Relaxed structures from a DFT study of these cases:
- an O vacancy with added N near the interface of amorphous HfO2 on amorphous SiO2
- an O vacancy near the interface of amorphous HfO2 on amorphous SiO2

They can include metastable forms and reference structures, such as a clean host or a free molecule. Learned potentials proposed many of the starting structures, and made any amorphous part.

A periodic cell (Hf40NO149Si35, charge +3, net moment 2 μB), relaxed in r2SCAN:
225
Lattice="11 0 0 0 11 0 0 0 24.3671" pbc="T T T"
Hf 7.989 7.463 0.057
Si 8.153 2.34 0.186
O 7.265 3.717 0.192
Hf 3.343 10.673 0.275
O 1.392 3.244 0.517
O 0.913 8.691 0.698
O 7.174 1.226 0.912
Hf 4.382 7.553 0.928
O 9.494 2.659 1.111
Hf 10.869 4.447 1.131
O 6.252 8.149 1.228
O 1.611 0.348 1.326
O 9.102 8.805 1.253
Hf 10.827 10.362 1.272
Hf 7.331 10.12 1.454
O 8.523 6.272 1.807
O 4.113 0.819 1.904
O 3.563 9.306 1.907
Hf 2.471 2.132 2.02
O 9.098 0.109 2.148
O 0.692 5.878 2.216
O 4.167 3.352 2.52
O 3.422 6.712 2.503
Hf 5.701 1.906 2.74
O 9.757 4.214 3.03
O 6.043 10.789 3.013
O 7.397 2.951 3.055
Hf 9.236 7.768 3.065
O 0.008 9.104 3.094
Hf 9.248 2.041 3.167
O 1.318 3.305 3.243
Hf 7.798 4.957 3.316
Hf 1.634 7.53 3.26
O 7.721 9.065 3.277
O 0.013 0.984 3.35
O 5.915 5.496 3.589
Hf 3.843 10.457 3.562
Hf 3.994 5.086 3.686
O 2.594 1.021 3.9
O 10.834 6.963 4.315
Hf 0.283 4.835 4.369
Hf 10.08 10.458 4.385
O 8.393 0.514 4.538
O 8.27 6.573 4.463
O 2.774 8.786 4.453
O 5.273 1.686 4.618
O 2.116 5.923 4.556
Hf 6.951 9.949 4.897
Hf 1.142 1.925 5.007
O 10.135 2.697 5.007
O 4.908 10.105 5.207
O 3.904 3.899 5.324
O 9.182 8.899 5.264
O 7.6 4.369 5.462
O 4.447 6.307 5.543
O 6.244 8.096 5.512
O 0.326 0.065 5.785
O 1.364 3.83 5.772
Hf 6.524 6.121 5.861
O 10.153 5.207 6.053
Hf 4.174 8.357 6.103
Hf 9.795 7.156 6.183
Hf 4.413 2.205 6.363
O 2.416 1.609 6.64
Hf 2.736 5.165 6.582
Hf 9.038 3.396 6.657
O 0.408 8.033 7.046
O 8.04 1.809 7.052
O 8.044 6.776 7.112
O 7.684 10.221 7.19
O 2.728 9.812 7.329
O 3.083 7.067 7.383
Hf 0.831 10.003 7.41
O 4.996 0.544 7.48
O 5.768 3.005 7.637
N 8.807 10.1 7.737
O 10.899 3.081 7.928
O 3.318 3.704 7.949
O 5.048 8.767 7.884
O 1.216 5.498 8.003
O 5.81 5.827 8.031
Hf 6.695 1.208 8.376
Hf 1.745 2.286 8.485
O 8.716 4.25 8.55
O 0.501 0.572 8.609
Hf 1.647 7.375 8.77
Hf 7.79 6.101 9.005
Hf 4.054 10.354 8.957
Hf 10.753 4.643 9.217
O 9.795 6.535 9.222
Hf 5.022 4.102 9.264
O 3.209 1.228 9.437
Hf 4.879 7.406 9.357
O 0.357 9.029 9.377
O 3.141 8.516 9.611
O 6.049 10.524 9.648
O 8.417 1.346 9.683
O 6.914 7.691 9.781
Hf 9.92 10.998 9.824
O 3.744 5.822 9.876
O 5.927 2.305 10.052
O 1.304 3.515 10.221
O 6.761 4.769 10.246
O 1.05 6.319 10.489
O 9.025 9.337 10.638
Hf 7.919 3.115 10.661
O 9.819 3.775 10.933
Hf 10.385 7.769 10.859
O 3.894 3.651 10.985
Hf 7.008 9.398 11.056
O 3.831 10.587 11.242
O 10.723 0.876 11.272
O 5.069 8.342 11.266
Hf 4.105 1.67 11.389
Hf 2.539 5.104 11.475
O 8.979 6.699 11.834
Hf 0.235 2.649 11.942
O 7.404 0.002 12.099
Si 4.151 9.323 12.206
O 2.304 1.884 12.322
O 7.757 2.566 12.489
O 0.333 8.042 12.521
O 5.379 1.555 12.841
O 1.05 4.369 12.93
O 7.266 8.237 12.949
Si 6.964 1.244 13.031
O 3.477 5.943 12.969
O 2.942 8.71 13.066
Si 8.408 7.083 13.289
O 5.269 9.777 13.328
O 0.31 1.954 13.804
Si 1.833 1.45 13.866
O 1.986 10.883 14.007
O 7.729 5.88 14.107
Si 0.068 7.694 14.08
Si 6.173 8.697 14.137
O 9.675 4.209 14.203
O 9.462 7.836 14.262
Si 0.26 4.631 14.4
Si 4.32 6.073 14.35
O 5.354 7.346 14.366
Si 2.325 9.385 14.428
O 7.397 0.941 14.547
O 0.469 6.214 14.536
O 5.069 4.647 14.559
O 2.811 2.206 14.873
O 0.969 8.698 14.948
Si 8.422 4.785 15.103
O 7.059 9.406 15.276
O 3.419 9.346 15.612
O 7.235 3.84 15.694
O 3.471 6.336 15.718
Si 7.643 10.893 15.733
O 0.736 3.96 15.777
Si 5.617 3.954 15.934
O 4.954 2.504 16.248
O 9.181 10.972 16.252
Si 3.407 2.049 16.376
O 9.17 5.466 16.363
O 0.295 1.508 16.821
O 3.099 0.563 16.905
O 6.756 0.321 16.996
Si 0.902 3.017 17.085
Si 3.356 9.993 17.103
O 5.104 4.889 17.172
Si 4.218 6.261 17.171
O 2.502 2.984 17.343
Si 10.012 0.712 17.445
O 5.32 7.429 17.408
Si 8.95 5.759 17.934
O 4.73 9.898 17.873
O 2.348 9.12 18.019
O 7.653 6.642 18.109
Si 6.172 10.448 18.2
O 9.162 1.849 18.263
O 3.113 6.522 18.326
O 0.156 3.561 18.42
O 10.224 6.557 18.51
Si 6.473 7.597 18.535
O 7.041 9.118 18.526
O 10.402 10.611 18.579
O 8.696 4.39 18.751
Si 9.703 3.173 19.041
Si 2.607 7.893 19.062
O 6.071 0.401 19.473
O 1.239 7.59 19.809
Si 10.691 7.225 19.892
O 5.964 7.167 20.021
Si 9.937 10.207 20.079
O 3.651 8.34 20.239
O 9.884 8.598 20.227
O 8.497 10.826 20.462
Si 7.098 0.596 20.672
O 9.754 2.962 20.668
O 7.286 2.179 20.848
O 10.5 6.149 21.111
Si 4.79 7.542 21.065
O 0.001 10.842 21.149
Si 8.463 2.927 21.642
O 4.114 6.22 21.726
O 6.367 0.028 21.989
O 7.912 4.38 22.095
O 5.45 8.505 22.23
Si 0.497 0.268 22.601
O 1.13 1.778 22.604
O 2.729 4.044 22.732
Si 10.671 6.492 22.676
O 5.313 4.133 22.814
O 1.061 7.389 22.757
Si 3.999 5.094 22.892
Si 6.132 9.789 22.944
O 8.693 2.09 23.044
O 1.748 10.187 23.027
Si 6.792 4.601 23.248
O 9.449 7.387 23.167
Si 2.139 2.728 23.454
Si 1.636 8.586 23.623
O 10.728 5.232 23.729
O 6.755 6.134 23.684
O 7.504 9.399 23.741
O 10.462 0.003 23.807
O 3.236 8.546 23.908
O 3.226 1.75 24.165
O 5.258 10.344 24.21
O 3.96 5.87 24.314

A periodic cell (Hf40NO149Si35, charge +2, net moment 1 μB), relaxed in r2SCAN:
225
Lattice="11 0 0 0 11 0 0 0 24.3671" pbc="T T T"
O 7.224 3.921 0.142
Hf 3.388 10.784 0.122
Si 8.054 2.516 0.183
Hf 8.03 7.509 0.19
O 1.468 3.162 0.481
O 1.034 8.596 0.85
O 6.987 1.45 0.866
Hf 4.402 7.588 0.883
O 9.417 2.866 1.065
O 1.687 0.281 1.217
Hf 10.96 4.388 1.167
O 6.26 8.186 1.222
O 9.023 8.989 1.349
Hf 7.236 10.245 1.367
Hf 10.756 10.546 1.468
O 3.983 1.012 1.792
O 3.572 9.335 1.801
O 8.939 0.353 1.953
O 8.585 6.463 1.957
Hf 2.23 2.05 2.12
O 0.802 5.863 2.231
O 3.46 6.789 2.472
O 4.111 3.45 2.642
Hf 5.652 2.082 2.65
O 5.838 10.961 2.777
O 0.155 1.308 2.87
Hf 1.473 7.774 2.907
O 7.401 3.102 2.964
O 0.002 9.213 3.007
Hf 9.245 2.022 3.106
O 9.844 4.222 3.157
O 1.377 3.46 3.294
Hf 7.928 5.093 3.322
Hf 9.175 8.224 3.277
O 7.48 9.261 3.323
Hf 3.715 10.45 3.404
O 6.005 5.441 3.613
Hf 4.051 5.229 3.687
O 2.567 1.023 3.938
O 10.844 7.069 4.233
Hf 0.451 5.036 4.292
O 2.548 8.872 4.301
O 8.199 0.757 4.353
O 5.385 1.597 4.64
O 8.171 6.758 4.595
O 2.293 5.961 4.713
Hf 6.652 10.469 4.666
Hf 1.117 1.899 5.027
O 4.746 9.892 5.015
O 10.044 2.308 5.151
O 4.91 6.928 5.341
O 9.39 9.123 5.27
O 4.214 4.191 5.515
O 7.643 4.344 5.525
O 0.332 0.149 5.815
O 1.306 3.812 5.752
O 10.18 5.254 5.946
Hf 6.594 6.027 5.935
Hf 9.276 0.259 6.01
Hf 3.763 8.419 6.047
Hf 9.787 7.295 6.107
Hf 4.488 2.253 6.357
O 6.958 9.248 6.387
O 2.474 1.687 6.601
Hf 9.168 3.529 6.642
Hf 2.643 5.035 6.649
N 7.268 10.482 6.731
O 8.325 1.727 7.069
O 8.09 6.771 7.149
O 0.457 7.911 7.088
O 3.097 6.907 7.343
O 2.68 9.782 7.31
Hf 0.701 9.943 7.382
O 4.916 0.552 7.45
O 5.931 2.893 7.63
O 4.939 8.693 7.754
O 9.704 10.31 7.791
O 10.959 3.012 7.953
O 3.414 3.62 7.982
O 5.861 5.727 8.003
O 1.221 5.388 8.086
Hf 6.747 1.026 8.303
Hf 1.805 2.174 8.528
O 8.77 4.19 8.524
O 0.807 0.441 8.759
Hf 1.658 7.297 8.802
Hf 4.024 10.3 8.893
Hf 7.837 6.032 9.038
Hf 4.891 7.348 9.249
Hf 5.082 3.995 9.273
Hf 10.787 4.544 9.296
O 9.813 6.418 9.321
O 3.333 1.21 9.459
O 0.42 8.869 9.477
O 3.16 8.438 9.573
O 6.057 10.408 9.555
O 8.421 1.192 9.651
O 6.905 7.619 9.732
Hf 9.98 10.853 9.778
O 3.804 5.753 9.877
O 5.955 2.18 10.055
O 6.832 4.651 10.23
O 1.353 3.434 10.26
O 1.088 6.233 10.532
Hf 7.936 2.95 10.643
O 9.033 9.241 10.629
O 9.826 3.655 10.946
Hf 10.422 7.683 10.904
O 3.963 3.586 11.005
Hf 7.01 9.318 11.013
O 10.763 0.832 11.235
O 5.085 8.269 11.228
O 3.855 10.514 11.222
Hf 4.152 1.595 11.393
Hf 2.586 5.022 11.479
O 8.994 6.621 11.884
Hf 0.265 2.55 11.954
O 7.359 10.921 12.067
Si 4.168 9.243 12.177
O 2.349 1.83 12.337
O 7.777 2.465 12.486
O 0.364 7.971 12.563
O 5.392 1.485 12.888
O 7.28 8.18 12.95
Si 6.972 1.155 13.034
O 1.055 4.312 12.952
O 3.494 5.869 12.987
O 2.96 8.641 13.054
Si 8.424 7.038 13.324
O 5.269 9.699 13.319
O 0.345 1.866 13.822
Si 1.879 1.395 13.877
O 2.057 10.829 14.02
Si 0.088 7.639 14.118
Si 6.178 8.632 14.129
O 9.673 4.162 14.249
O 7.738 5.854 14.166
O 9.48 7.803 14.291
Si 0.267 4.573 14.413
Si 4.328 6.013 14.367
O 5.363 7.281 14.37
Si 2.366 9.321 14.423
O 7.453 0.842 14.533
O 5.081 4.592 14.597
O 0.47 6.157 14.584
O 2.835 2.178 14.887
O 1.008 8.649 14.964
Si 8.434 4.755 15.153
O 7.059 9.33 15.282
O 3.458 9.281 15.613
O 3.471 6.288 15.729
Si 7.645 10.812 15.743
O 7.244 3.812 15.753
O 0.739 3.891 15.79
Si 5.623 3.918 15.982
O 4.957 2.471 16.302
O 9.168 10.889 16.307
Si 3.409 2.009 16.394
O 9.181 5.449 16.407
O 0.279 1.446 16.849
O 3.097 0.512 16.883
O 6.717 0.266 16.968
Si 0.888 2.957 17.102
Si 3.352 9.945 17.095
O 5.093 4.862 17.209
Si 4.208 6.235 17.187
O 2.488 2.92 17.37
O 5.314 7.402 17.406
Si 10.001 0.653 17.485
O 4.702 9.867 17.911
Si 8.934 5.727 17.979
O 2.312 9.085 17.985
O 7.638 6.615 18.142
Si 6.15 10.424 18.204
O 9.144 1.8 18.281
O 3.097 6.51 18.334
O 0.132 3.514 18.427
Si 6.455 7.577 18.547
O 7.026 9.098 18.531
O 10.197 6.504 18.6
O 10.402 10.574 18.633
O 8.661 4.338 18.752
Si 9.678 3.131 19.054
Si 2.575 7.886 19.059
O 6.062 0.407 19.454
O 1.215 7.586 19.822
O 5.922 7.161 20.024
Si 10.672 7.208 19.963
Si 9.905 10.183 20.13
O 3.629 8.381 20.203
O 9.844 8.573 20.273
O 8.46 10.819 20.459
Si 7.077 0.617 20.665
O 9.726 2.956 20.681
O 7.264 2.202 20.816
Si 4.749 7.584 21.057
O 10.511 6.163 21.209
O 10.937 10.809 21.22
Si 8.414 2.974 21.634
O 4.023 6.287 21.704
O 6.349 0.058 21.985
O 7.884 4.455 22.02
O 5.432 8.561 22.189
O 1.003 1.793 22.601
Si 0.424 0.256 22.677
O 2.693 4.07 22.688
O 5.308 4.258 22.73
Si 10.718 6.495 22.776
O 1.094 7.398 22.834
Si 3.947 5.14 22.857
Si 6.17 9.795 22.928
O 8.593 2.171 23.055
O 1.683 10.174 23.079
Si 6.776 4.762 23.17
Si 2.143 2.691 23.345
O 9.524 7.381 23.334
O 6.778 6.3 23.599
O 3.301 1.638 23.714
Si 1.664 8.592 23.715
O 7.548 9.405 23.703
O 10.808 5.207 23.791
O 3.284 8.6 23.839
O 10.429 10.996 23.899
O 5.356 10.354 24.246
O 3.929 5.896 24.285

A periodic cell (Hf40NO149Si35, charge +2, net moment 1 μB), relaxed in r2SCAN:
225
Lattice="11 0 0 0 11 0 0 0 24.3671" pbc="T T T"
O 7.197 3.811 0.129
Hf 7.992 7.461 0.092
Si 8.069 2.429 0.188
Hf 3.338 10.729 0.206
O 1.361 3.251 0.477
O 1.002 8.714 0.847
O 7.029 1.341 0.87
Hf 4.357 7.57 0.856
O 9.389 2.777 1.126
O 6.228 8.124 1.148
Hf 10.846 4.405 1.215
O 9.077 8.876 1.235
O 1.698 0.35 1.343
Hf 7.258 10.16 1.364
Hf 10.816 10.514 1.554
O 4.089 0.912 1.825
O 3.577 9.328 1.827
O 8.576 6.331 1.855
O 8.92 0.216 2.023
Hf 2.438 2.192 1.984
O 0.627 5.912 2.267
O 3.417 6.753 2.44
O 4.155 3.435 2.479
Hf 5.682 1.981 2.656
O 5.93 10.814 2.899
O 7.359 3.064 2.986
O 0.007 1.137 3.102
Hf 1.535 7.689 3.114
Hf 9.231 8.001 3.079
O 10.998 9.116 3.062
Hf 9.157 1.886 3.165
O 1.294 3.424 3.176
O 9.767 4.168 3.208
O 7.562 9.038 3.17
Hf 7.865 5.02 3.32
Hf 3.735 10.49 3.437
Hf 4.003 5.182 3.641
O 5.955 5.554 3.666
O 2.582 1.113 3.85
Hf 0.337 5.005 4.326
O 10.82 7.099 4.357
O 2.683 8.805 4.384
O 8.074 0.602 4.475
O 2.145 5.986 4.537
O 8.278 6.687 4.505
O 5.274 1.727 4.553
Hf 6.763 9.981 4.71
Hf 1.092 1.92 4.906
O 4.743 10.072 5.056
O 9.967 2.29 5.193
O 3.883 3.924 5.265
O 7.602 4.387 5.503
O 6.153 8.142 5.519
O 8.927 9.227 5.485
O 4.425 6.319 5.551
O 1.282 3.829 5.696
O 0.344 0.135 5.786
Hf 6.505 6.199 5.816
Hf 9.33 0.283 6.03
O 10.129 5.269 6.033
Hf 9.713 7.35 6.119
Hf 4.086 8.38 6.063
Hf 4.424 2.259 6.255
Hf 2.717 5.173 6.529
O 2.47 1.651 6.567
Hf 9.068 3.562 6.618
O 6.432 10.865 6.802
O 8.313 1.69 7.124
O 8.049 6.782 7.125
O 0.384 8.037 7.086
N 5.21 0.335 7.189
O 2.797 9.796 7.316
O 3.072 7.05 7.38
Hf 0.824 10.027 7.382
O 5.838 2.819 7.652
O 9.731 10.419 7.815
O 3.413 3.737 7.891
O 5.051 8.723 7.883
O 0.013 3.021 7.956
O 1.232 5.471 7.988
O 5.836 5.763 8.037
Hf 6.831 1.143 8.499
Hf 1.859 2.244 8.458
O 8.772 4.192 8.535
O 0.92 0.481 8.789
Hf 1.637 7.354 8.76
Hf 7.831 6.057 8.995
Hf 4.051 10.26 8.963
Hf 5.076 4.041 9.243
Hf 10.837 4.59 9.227
O 3.531 1.266 9.31
O 9.82 6.457 9.284
Hf 4.914 7.347 9.333
O 0.429 8.949 9.504
O 3.167 8.459 9.625
O 6.119 10.483 9.629
O 8.5 1.28 9.743
O 6.946 7.633 9.784
Hf 10.075 10.862 9.805
O 3.805 5.765 9.89
O 6.034 2.269 10.107
O 1.406 3.483 10.227
O 6.832 4.708 10.233
O 1.095 6.246 10.483
Hf 8.003 3.072 10.706
O 9.077 9.277 10.653
O 9.896 3.738 10.943
Hf 10.431 7.682 10.894
O 3.978 3.609 10.979
Hf 7.07 9.343 11.05
O 5.112 8.326 11.244
O 3.849 10.557 11.216
O 10.835 0.863 11.251
Hf 4.209 1.634 11.361
Hf 2.595 5.054 11.465
Hf 0.324 2.602 11.921
O 8.997 6.648 11.884
O 7.421 10.942 12.117
Si 4.179 9.291 12.184
O 2.405 1.862 12.312
O 7.825 2.512 12.528
O 0.394 7.92 12.554
O 5.436 1.517 12.857
O 1.086 4.351 12.953
O 3.524 5.895 12.97
O 7.293 8.207 12.967
O 2.967 8.671 13.037
Si 7.017 1.193 13.052
Si 8.435 7.057 13.328
O 5.276 9.741 13.329
Si 1.916 1.425 13.848
O 0.391 1.919 13.793
O 2.065 10.857 13.994
Si 0.107 7.633 14.116
Si 6.184 8.666 14.139
O 9.694 4.184 14.239
O 7.752 5.87 14.168
O 9.501 7.815 14.287
Si 0.289 4.582 14.419
Si 4.349 6.032 14.356
O 5.372 7.311 14.369
Si 2.366 9.349 14.404
O 7.457 0.886 14.566
O 5.106 4.612 14.585
O 0.49 6.164 14.62
O 2.871 2.192 14.871
O 1.009 8.675 14.941
Si 8.453 4.766 15.149
O 7.066 9.364 15.29
O 3.458 9.297 15.591
O 7.263 3.821 15.743
O 3.487 6.296 15.716
O 0.749 3.882 15.792
Si 7.663 10.84 15.761
Si 5.642 3.927 15.968
O 4.982 2.477 16.285
O 9.19 10.894 16.32
Si 3.433 2.018 16.382
O 9.202 5.446 16.408
O 3.118 0.521 16.872
O 0.303 1.438 16.866
O 6.749 0.285 16.997
Si 0.908 2.953 17.106
Si 3.363 9.952 17.076
O 5.103 4.86 17.198
Si 4.219 6.234 17.177
O 2.511 2.925 17.36
O 5.328 7.395 17.405
Si 10.02 0.653 17.506
O 4.723 9.857 17.869
Si 8.958 5.73 17.978
O 2.328 9.091 17.971
O 7.656 6.611 18.134
Si 6.16 10.418 18.204
O 9.16 1.808 18.285
O 3.101 6.508 18.315
O 0.159 3.511 18.435
Si 6.47 7.567 18.545
O 7.033 9.091 18.531
O 10.221 6.517 18.584
O 10.411 10.584 18.67
O 8.694 4.348 18.766
Si 2.591 7.887 19.041
Si 9.703 3.133 19.061
O 6.038 0.386 19.463
O 1.238 7.596 19.816
O 5.941 7.144 20.022
Si 10.7 7.198 19.958
O 3.654 8.37 20.18
Si 9.899 10.171 20.159
O 9.871 8.559 20.286
O 8.431 10.768 20.46
Si 7.061 0.585 20.669
O 9.747 2.935 20.686
O 7.283 2.164 20.821
Si 4.755 7.558 21.043
O 10.562 6.121 21.179
O 10.881 10.817 21.285
Si 8.436 2.927 21.64
O 4.029 6.255 21.678
O 6.31 0.047 21.984
O 7.881 4.396 22.027
O 5.411 8.528 22.194
O 1.043 1.792 22.597
Si 0.41 0.279 22.723
O 2.674 4.063 22.671
O 5.28 4.191 22.713
Si 3.943 5.114 22.835
Si 10.67 6.481 22.753
O 1.024 7.418 22.862
Si 6.122 9.784 22.925
O 8.634 2.121 23.058
O 1.687 10.209 23.087
Si 6.754 4.669 23.166
O 9.419 7.368 23.166
Si 2.083 2.745 23.4
O 6.742 6.204 23.587
Si 1.606 8.62 23.721
O 7.507 9.389 23.683
O 10.712 5.234 23.818
O 3.232 8.586 23.844
O 10.466 0.055 23.99
O 3.202 1.771 24.053
O 5.291 10.341 24.224
O 3.918 5.872 24.261

A periodic cell (Hf40NO149Si35, charge +3), relaxed in r2SCAN:
225
Lattice="11 0 0 0 11 0 0 0 24.3671" pbc="T T T"
Si 8.153 2.505 0.172
O 7.429 4.028 0.291
Hf 3.452 10.58 0.437
O 1.384 3.227 0.492
O 7.034 1.439 0.665
O 9.476 2.727 1.117
Hf 4.562 7.359 1.146
O 0.954 8.567 1.106
Hf 10.832 4.366 1.197
O 6.361 8.363 1.244
Hf 7.269 10.411 1.206
O 8.923 8.993 1.416
O 8.596 6.434 1.553
O 1.715 0.132 1.747
Hf 10.724 10.425 1.654
O 8.931 0.355 1.95
Hf 2.449 2.167 2.046
O 3.863 9.288 2.033
O 4.101 0.787 2.067
O 0.467 5.854 2.348
O 5.547 5.708 2.428
Hf 7.48 5.065 2.501
O 3.132 6.77 2.479
O 4.045 3.331 2.652
Hf 5.616 1.86 2.916
O 7.22 3.072 2.915
O 6.322 10.872 2.918
O 0.915 3.24 3.031
O 9.464 4.341 3.005
Hf 9.158 2.114 3.185
Hf 1.326 7.491 3.222
Hf 9.032 7.792 3.154
O 10.732 9.095 3.343
O 10.777 0.777 3.501
Hf 3.168 10.355 3.542
Hf 3.93 5.239 3.606
O 2.547 1.275 3.981
O 7.679 6.436 4.02
O 8.178 9.222 4.217
O 8.22 0.827 4.413
Hf 0.06 4.781 4.354
O 1.991 5.86 4.549
O 10.487 6.894 4.47
O 2.377 8.739 4.474
O 5.532 1.544 4.838
O 4.516 10.155 4.937
Hf 9.724 10.495 4.868
O 10.027 2.792 4.996
Hf 6.581 10.417 4.957
Hf 1.014 1.878 5.073
O 4.66 6.462 5.111
O 4.023 3.953 5.318
O 6.167 8.453 5.612
O 1.31 3.773 5.667
O 7.382 4.436 5.839
Hf 6.643 6.314 5.797
O 0.334 0.186 5.937
Hf 4.148 8.409 6.069
O 10.071 5.081 6.184
O 10.057 9.056 6.316
Hf 4.442 2.242 6.446
Hf 2.689 5.041 6.509
Hf 8.876 3.439 6.639
Hf 10.102 7.061 6.618
N 8.197 0.046 6.652
O 2.444 1.633 6.665
O 8.094 1.527 6.89
O 8.103 6.939 7.042
O 0.974 7.629 7.053
O 2.788 9.744 7.218
O 3.388 6.829 7.349
Hf 0.804 9.719 7.309
O 5.082 0.454 7.397
O 5.898 2.899 7.717
O 3.429 3.632 7.907
O 5.077 8.753 7.871
O 10.886 2.916 7.96
O 1.327 5.251 8.021
O 5.887 5.83 8.021
O 8.335 10.568 7.977
Hf 6.704 1.07 8.503
Hf 1.693 2.075 8.496
O 0.526 0.325 8.587
O 8.704 4.185 8.578
Hf 1.908 7.115 8.816
Hf 7.805 6.081 8.906
O 9.893 6.5 8.892
Hf 4.016 10.28 8.893
Hf 5.038 4.054 9.248
Hf 10.789 4.511 9.193
O 0.519 8.742 9.24
Hf 4.958 7.355 9.289
O 3.278 1.162 9.415
O 3.22 8.473 9.574
Hf 9.793 0.056 9.67
O 8.42 1.541 9.671
O 6.991 7.675 9.717
O 5.997 10.503 9.69
O 3.673 5.828 9.845
O 5.931 2.268 10.115
O 1.328 3.376 10.211
O 6.746 4.813 10.231
O 1.001 6.13 10.457
O 9.096 9.304 10.467
Hf 7.928 3.203 10.71
Hf 10.487 7.723 10.702
O 3.932 3.605 10.964
O 9.861 3.767 10.951
Hf 7.067 9.333 11.012
O 10.703 0.865 11.131
O 5.131 8.28 11.222
O 3.834 10.523 11.259
Hf 4.181 1.592 11.374
Hf 2.543 4.991 11.475
O 9.037 6.614 11.63
Hf 0.255 2.549 11.924
O 7.551 10.978 11.969
Si 4.238 9.264 12.188
O 2.368 1.849 12.307
O 0.443 7.989 12.367
O 7.803 2.542 12.51
O 5.472 1.427 12.82
O 7.352 8.137 12.819
O 1.081 4.279 12.925
O 3.496 5.895 12.922
Si 7.073 1.159 12.975
Si 8.506 6.982 13.112
O 3.088 8.644 13.126
O 5.429 9.706 13.253
O 0.361 1.815 13.774
Si 1.915 1.411 13.851
Si 0.179 7.655 13.936
O 7.798 5.818 13.966
O 2.19 10.861 14.022
O 9.563 7.752 14.062
Si 6.302 8.588 14.052
O 9.715 4.188 14.222
Si 4.341 6.049 14.297
O 5.438 7.272 14.302
Si 0.303 4.603 14.38
O 7.584 0.786 14.454
O 5.063 4.616 14.539
O 0.566 6.186 14.453
Si 2.447 9.351 14.46
O 1.032 8.681 14.833
O 2.829 2.243 14.867
Si 8.447 4.802 15.075
O 7.247 9.237 15.173
O 3.484 6.374 15.646
O 7.244 3.884 15.689
O 3.482 9.306 15.703
Si 7.679 10.758 15.679
O 0.748 3.929 15.764
Si 5.622 3.987 15.937
O 4.946 2.554 16.303
O 9.147 5.562 16.325
Si 3.402 2.068 16.378
O 9.112 10.883 16.442
O 6.517 0.13 16.713
O 3.095 0.564 16.851
O 0.237 1.487 16.869
Si 0.866 2.998 17.085
O 5.116 4.982 17.136
Si 4.18 6.323 17.124
Si 3.36 10.015 17.173
O 2.464 2.956 17.363
O 5.222 7.538 17.427
Si 9.984 0.693 17.561
Si 8.867 5.803 17.904
O 7.567 6.694 18.039
O 2.305 9.135 18.027
O 4.626 10.048 18.143
Si 6.147 10.507 18.139
O 3.03 6.529 18.249
O 9.109 1.853 18.312
O 0.086 3.601 18.376
Si 6.409 7.651 18.532
O 6.984 9.172 18.537
O 8.585 4.394 18.644
O 10.105 6.54 18.617
O 10.442 10.686 18.763
Si 9.633 3.228 19.001
Si 2.538 7.878 19.041
O 6.4 0.665 19.2
O 1.162 7.605 19.78
O 5.933 7.186 20.019
Si 10.627 7.238 19.966
O 3.578 8.257 20.238
Si 9.954 10.216 20.244
O 9.803 8.605 20.283
Si 7.136 0.694 20.608
O 9.699 3.108 20.634
O 8.558 10.932 20.632
O 7.248 2.259 20.961
Si 4.737 7.506 21.067
O 10.556 6.208 21.237
O 0.022 10.661 21.405
Si 8.444 3.078 21.643
O 4.135 6.152 21.739
O 6.161 10.974 21.675
O 7.904 4.545 22.097
O 5.347 8.508 22.225
O 1.207 1.645 22.658
Si 0.55 0.147 22.834
O 2.831 3.921 22.757
Si 10.739 6.513 22.811
Si 6.061 9.845 22.783
O 5.4 4.175 22.932
Si 4.021 5.061 22.944
O 1.156 7.327 23.043
O 8.745 2.304 23.055
Si 6.834 4.8 23.28
O 9.587 7.532 23.25
O 1.778 10.07 23.352
Si 2.164 2.651 23.498
O 7.5 9.552 23.518
O 6.725 6.335 23.704
O 10.688 5.221 23.807
Si 1.691 8.476 24.003
O 10.573 0.015 24.099
O 5.29 10.48 24.088
O 3.3 8.453 24.213
O 3.166 1.666 24.339
O 3.937 5.842 24.348
Hf 8.016 7.704 24.342
